Calculated properties

r2SCAN+rVV10 run on Sr- and Nb-codoped o-ZrO₂ (Pca2₁), Sr at 6.25% and Nb at 12.5% of the cation sublattice, stress-free, one quasi-random Zr26Nb4Sr2O64 cell, uniform polarization reversal through the tetragonal structure (remark: not checked against measurements; the tetragonal structure is distorted) finished: ferroelectric switching barrier = 25.2 meV per formula unit, energy difference between the reversed and initial states at fixed dopant positions = -16.8 meV per formula unit, P_s = ΔP/2 along the c axis = 50.1 μC/cm2
HSE06 on r2SCAN+rVV10 geometries run on wurtzite AlN co-doped with Mg (25% of cation sites) and W (8.33% of cation sites), stress-free, one quasi-random Al32Mg12W4N48 cell, uniform polarization reversal through the layered hexagonal structure (remark: not checked against measurements; an electronic state is unsure; a structure has almost no gap, so the k-mesh may be too coarse) finished: ferroelectric switching barrier = 113.0 meV per formula unit
DFT (PBEsol) run on Ga- and P-codoped o-Hf₀.₅Zr₀.₅O₂ (Pca2₁), Ga at 3.12% and P at 3.12% of the cation sublattice, stress-free, one quasi-random Hf15Zr15GaPO64 cell, uniform polarization reversal through the tetragonal structure (remark: not checked against measurements; the tetragonal structure is distorted) finished: ferroelectric switching barrier = 34.7 meV per formula unit, energy difference between the reversed and initial states at fixed dopant positions = -5.3 meV per formula unit, P_s = ΔP/2 along the c axis = 45.4 μC/cm2
r2SCAN+rVV10 run on Ge- and Ti-codoped o-Hf₀.₅Zr₀.₅O₂ (Pca2₁), Ge at 6.25% and Ti at 6.25% of the cation sublattice, stress-free, one quasi-random Hf14Zr14Ge2Ti2O64 cell, uniform polarization reversal with the polar and spacer layers swapping roles (remark: not checked against measurements; another path to the same state is lower) finished: ferroelectric switching barrier = 34.5 meV per formula unit
DFT-LDA run on polar orthorhombic (Pca21) Hf0.5Zr0.5O2 with Sc on 12.5% of the cation sites and compensating vacancies on 3.12% of the O sites, (001) film at 0% biaxial strain, one quasi-random Hf14Zr14Sc4O62 cell, uniform polarization reversal with the polar and spacer layers swapping roles (remark: not checked against measurements) finished: ferroelectric switching barrier = 35.3 meV per formula unit, energy difference between the reversed and initial states at fixed dopant positions = 34.1 meV per formula unit, P_s = ΔP/2 along the c axis = 38.5 μC/cm2
DFT (r2SCAN) run on ZrO₂ (polar orthorhombic, No. 29) doped with Y on 6.25% of cation sites and H on 3.12% of anion sites, stress-free, one quasi-random Zr30Y2O62H2 cell, uniform polarization reversal with oxygen crossing the cation planes, through Pbcm (remark: not checked against measurements) finished: ferroelectric switching barrier = 137.5 meV per formula unit, energy difference between the reversed and initial states at fixed dopant positions = 0.0 meV per formula unit, P_s = ΔP/2 along the c axis = 66.9 μC/cm2
r2SCAN+rVV10 run on polar orthorhombic (Pca21) ZrO2 with Ge on 3.12% of the cation sites and Ce on 3.12% of the cation sites, stress-free, one quasi-random Zr30GeCeO64 cell, uniform polarization reversal through the tetragonal structure (remark: not checked against measurements) finished: ferroelectric switching barrier = 18.7 meV per formula unit, energy difference between the reversed and initial states at fixed dopant positions = -5.0 meV per formula unit, P_s = ΔP/2 along the c axis = 47.4 μC/cm2
DFT-LDA run on wurtzite AlN co-doped with Mg (8.33% of cation sites) and Si (8.33% of cation sites), (0001) film at -1% biaxial strain, one quasi-random Al40Mg4Si4N48 cell, lowest unconstrained path found for polarization reversal in 48 formula units (remark: not checked against measurements) finished: ferroelectric switching barrier = 88.4 meV per formula unit
DFT (PBEsol) run on Mg- and Ta-codoped o-Hf₀.₅Zr₀.₅O₂ (Pca2₁), Mg at 3.12% and Ta at 6.25% of the cation sublattice, stress-free, one quasi-random Zr15Hf14Ta2MgO64 cell, uniform polarization reversal with oxygen crossing the cation planes, through Pbcm (remark: not checked against measurements) finished: ferroelectric switching barrier = 147.7 meV per formula unit, energy difference between the reversed and initial states at fixed dopant positions = -1.3 meV per formula unit, P_s = ΔP/2 along the c axis = 67.7 μC/cm2
DFT (r2SCAN) run on Al- and Ta-codoped o-Hf₀.₅Zr₀.₅O₂ (Pca2₁), Al at 6.25% and Ta at 6.25% of the cation sublattice, (001) film at 0% biaxial strain, one quasi-random Hf14Zr14Al2Ta2O64 cell, uniform polarization reversal with the polar and spacer layers swapping roles (remark: not checked against measurements) finished: ferroelectric switching barrier = 34.5 meV per formula unit, energy difference between the reversed and initial states at fixed dopant positions = 9.7 meV per formula unit, P_s = ΔP/2 along the c axis = 45.1 μC/cm2
DFT-LDA run on Hf₀.₂₅Zr₀.₇₅O₂ (polar orthorhombic Pca2₁) doped with La on 12.5% of the cation sublattice and charge-balanced by vacancies on 3.12% of O sites, stress-free, one quasi-random Zr21Hf7La4O62 cell, lowest unconstrained path found for polarization reversal in 32 formula units (remark: not checked against measurements; the polar phase is strongly distorted) finished: ferroelectric switching barrier = 66.0 meV per formula unit
r2SCAN+rVV10 run on wurtzite AlN co-doped with 25% Mg and 25% Zr on the cation sublattice, with the dopants filling adjacent basal planes one after another, stress-free, Al24Mg12Zr12N48 cell, lowest unconstrained path found for polarization reversal in 48 formula units (remark: not checked against measurements; its saddle is one of uniform reversal) finished: ferroelectric switching barrier = 51.1 meV per formula unit
DFT (PBEsol) run on Hf₀.₅Zr₀.₅O₂ (polar orthorhombic, No. 29) doped with La on 3.12% of cation sites and F on 1.56% of anion sites, stress-free, one quasi-random Zr16Hf15LaO63F cell, uniform polarization reversal with the polar and spacer layers swapping roles (remark: not checked against measurements; another path to the same state is lower) finished: ferroelectric switching barrier = 89.9 meV per formula unit
DFT (r2SCAN) run on w-Zn₀.₆₇Mg₀.₃₃O with 8.33% Ga and 4.17% compensating vacancies on the cation sublattice, stress-free, one quasi-random Zn26Mg16Ga4O48 cell, uniform polarization reversal through the layered hexagonal structure (remark: not checked against measurements) finished: ferroelectric switching barrier = 33.2 meV per formula unit, energy difference between the reversed and initial states at fixed dopant positions = 16.6 meV per formula unit
r2SCAN+rVV10 run on wurtzite GaN co-doped with Ca (33.3% of cation sites) and Nb (16.7% of cation sites), stress-free, one quasi-random Ga24Ca16Nb8N48 cell, uniform polarization reversal through the layered hexagonal structure (remark: not checked against measurements) finished: ferroelectric switching barrier = 115.1 meV per formula unit, energy difference between the reversed and initial states at fixed dopant positions = -14.1 meV per formula unit, P_s = ΔP/2 along the c axis = 107.9 μC/cm2
DFT (PBEsol) run on polar orthorhombic HfO₂ doped with 3.12% Ca (cation-site basis) with both compensating (1.56%) and uncompensated (3.12%) vacancies on the O sites, stress-free, one quasi-random Hf31CaO61 cell, uniform polarization reversal through the tetragonal structure (remark: not checked against measurements; probably an upper bound) finished: ferroelectric switching barrier = 70.3 meV per formula unit
DFT (r2SCAN) run on wurtzite GaN with Li on 12.5% of the cation sites and Ta on 12.5% of the cation sites, stress-free, one quasi-random Ga36Li6Ta6N48 cell, uniform polarization reversal through the layered hexagonal structure (remark: not checked against measurements) finished: ferroelectric switching barrier = 215.9 meV per formula unit, energy difference between the reversed and initial states at fixed dopant positions = -14.0 meV per formula unit, P_s = ΔP/2 along the c axis = 115.0 μC/cm2
r2SCAN+rVV10 run on Hf₀.₂₅Zr₀.₇₅O₂ (polar orthorhombic Pca2₁) doped with Gd on 6.25% of the cation sublattice and charge-balanced by vacancies on 1.56% of O sites, stress-free, one quasi-random Zr23Hf7Gd2O63 cell, uniform polarization reversal with the polar and spacer layers swapping roles (remark: not checked against measurements) finished: ferroelectric switching barrier = 38.4 meV per formula unit, energy difference between the reversed and initial states at fixed dopant positions = 17.4 meV per formula unit, P_s = ΔP/2 along the c axis = 47.9 μC/cm2
HSE06 on r2SCAN+rVV10 geometries run on wurtzite AlN co-doped with Mg (8.33% of cation sites) and Ti (8.33% of cation sites), (0001) film at -2% biaxial strain, one quasi-random Al40Mg4Ti4N48 cell, uniform polarization reversal through the layered hexagonal structure (remark: not checked against measurements) finished: ferroelectric switching barrier = 472.5 meV per formula unit
r2SCAN+rVV10 run on HfO₂ (polar orthorhombic Pca2₁) doped with Ca on 6.25% of the cation sublattice and charge-balanced by vacancies on 3.12% of O sites, (111) film at -2% biaxial strain, one quasi-random Hf30Ca2O62 cell, uniform polarization reversal with the polar and spacer layers swapping roles (remark: not checked against measurements) finished: ferroelectric switching barrier = 70.1 meV per formula unit, energy difference between the reversed and initial states at fixed dopant positions = 52.0 meV per formula unit, P_s = ΔP/2 along the c axis = 50.2 μC/cm2, out-of-plane P_s = 29.8 μC/cm2
DFT (PBEsol) run on Mg- and Mo-codoped o-ZrO₂ (Pca2₁), Mg at 3.12% and Mo at 3.12% of the cation sublattice, stress-free, one quasi-random Zr30MgMoO64 cell, uniform polarization reversal with oxygen crossing the cation planes, through Pbcm (remark: not checked against measurements) finished: ferroelectric switching barrier = 130.2 meV per formula unit, energy difference between the reversed and initial states at fixed dopant positions = -1.0 meV per formula unit, P_s = ΔP/2 along the c axis = 67.9 μC/cm2
r2SCAN+rVV10 run on polar orthorhombic (Pca21) ZrO₂ with C on 3.12% of the anion sites and compensating vacancies on 3.12% of the O sites, stress-free, Zr32C2O60 cell, lowest unconstrained path found for polarization reversal in 32 formula units (remark: not checked against measurements; its saddle is one of uniform reversal) finished: ferroelectric switching barrier = 44.5 meV per formula unit
DFT (PBEsol) run on Pca2₁ HfO₂ with 6.25% Ti on the cation sites, (111) film at -2% biaxial strain, one quasi-random Hf30Ti2O64 cell, uniform polarization reversal through the tetragonal structure (remark: not checked against measurements) finished: ferroelectric switching barrier = 59.8 meV per formula unit, energy difference between the reversed and initial states at fixed dopant positions = -1.5 meV per formula unit, P_s = ΔP/2 along the c axis = 58.9 μC/cm2
DFT (PBEsol) run on Hf₀.₂₅Zr₀.₇₅O₂ (polar orthorhombic Pca2₁) doped with Ga on 6.25% of the cation sublattice and charge-balanced by vacancies on 1.56% of O sites, stress-free, one quasi-random Zr23Hf7Ga2O63 cell, uniform polarization reversal with oxygen crossing the cation planes, through Pbcm (remark: not checked against measurements) finished: ferroelectric switching barrier = 132.0 meV per formula unit, energy difference between the reversed and initial states at fixed dopant positions = 6.9 meV per formula unit, P_s = ΔP/2 along the c axis = 70.8 μC/cm2